DFT results

compound	system	functional	remark	distance of the nickel atom from its nominal lattice position [angstrom]
c-boron monophosphide	Ni$_\text{B}$ defect, charge state +1	r²SCAN	rough, as its electronic state depends on the k-points	0.18